First-principles data

r2SCAN gives CaYPd4Ga2 in P-6m2 a N(E_F) of 0.48 per eV per atom. r²SCAN+rVV10 predicts that CuNb4Se8 in C2/m has a N(E_F) of 0.47 per eV per atom. r2SCAN predicts that LaRh4B4 in P42/n has a N(E_F) of 0.28 per eV per atom. r²SCAN+rVV10 gives Y2SbP in R-3m a N(E_F) of 0.13 per eV per atom. r2SCAN predicts that MgAg2Ga2 in I4/mmm has a N(E_F) of 0.34 per eV per atom. r2SCAN gives Zr6MoIr5 in Cmmm a N(E_F) of 0.55 per eV per atom. r2SCAN predicts that ScZr5Ga3 in P63/mcm has a N(E_F) of 0.77 per eV per atom. r2SCAN gives Tm2Mn3Si5 in P4/mnc a N(E_F) of 0.42 per eV per atom. r2SCAN predicts that Ca3Rh in P63/m has a N(E_F) of 0.41 per eV per atom. r2SCAN predicts that FeSi in Pm-3m has a N(E_F) of 0.13 per eV per atom. r²SCAN+rVV10 predicts that Sb2As in C2/m has a N(E_F) of 0.41 per eV per atom. r2SCAN predicts that BaCaCuSi3 in Fmmm has a N(E_F) of 0.16 per eV per atom. r2SCAN predicts that Y2ScZn6 in P6/mmm has a N(E_F) of 0.56 per eV per atom. r2SCAN predicts that Sc2CoGaSe in P4/nmm has a N(E_F) of 0.45 per eV per atom. r2SCAN gives Ti2NiGa in P4/mmm a N(E_F) of 0.52 per eV per atom. r2SCAN predicts that Pd3PtZn in C2/c has a N(E_F) of 1.15 per eV per atom. r2SCAN gives CaPt2Zn5 in Immm a N(E_F) of 0.37 per eV per atom. r2SCAN predicts that ScCoPdZn in F-43m has a N(E_F) of 0.35 per eV per atom. r2SCAN predicts that Ti2CoRh in Fm-3m has a N(E_F) of 0.66 per eV per atom. r2SCAN gives CsRu2As2 in I4/mmm a N(E_F) of 0.56 per eV per atom. r2SCAN gives Li4RhIn in P2_1/m a N(E_F) of 0.39 per eV per atom. r2SCAN predicts that LaScNi2Ga2 in P-3m1 has a N(E_F) of 0.83 per eV per atom. r2SCAN predicts that Sr2AgAu3 in Cm has a N(E_F) of 0.28 per eV per atom. r²SCAN+rVV10 gives BiAs in Fm-3m a N(E_F) of 0.038 per eV per atom. r2SCAN predicts that La2Ir2Sn in Immm has a N(E_F) of 0.72 per eV per atom. r2SCAN predicts that Ni7Cu in Fm-3m has a N(E_F) of 1.11 per eV per atom. r2SCAN gives Nb6CP2 in P21/c a N(E_F) of 0.52 per eV per atom. r2SCAN gives Rb3Be2F8 in R-3m a N(E_F) of 1.01 per eV per atom. r2SCAN gives Zr3CuAu2Al3 in P-62m a N(E_F) of 0.37 per eV per atom. r2SCAN predicts that Cr2FeRhN in Pmm2 has a N(E_F) of 0.61 per eV per atom. r2SCAN gives HfTa3N6 in P2_1/m a N(E_F) of 0.20 per eV per atom. r2SCAN gives Na3PdO4 in P2/c a N(E_F) of 0.53 per eV per atom.